AgCu2La in R-3m, no. 166 was studied in r2SCAN, where its interband ε2 (3 eV) equals 9.1 and its interband ε2 (5 eV) equals 5.8.

Within r2SCAN, GaRh6Cr in P4/mmm, no. 123 is found to have a shear modulus of 118 GPa, a Young's modulus of 304 GPa, a Poisson ratio of 0.29, a density of 11.3 g/cm³, a hydrostatic bulk modulus of 239 GPa and a universal anisotropy index of 0.56.